Simulation summary

Calculations on an atomically thin sheet of GaInSeTe (space group No. 160) (1 layer) with PBE+D3(BJ) (remark: doubtful) yield an electron affinity of 3.7 eV.

With r2SCAN, we obtain for a neutral interstitial carbon atom (Cᵢ) in titanium niobium boride TiNbB₄ (space group No. 191) (24-atom cell) a density of states within about 0.4 eV of the Fermi level of 0.234 states/eV per atom.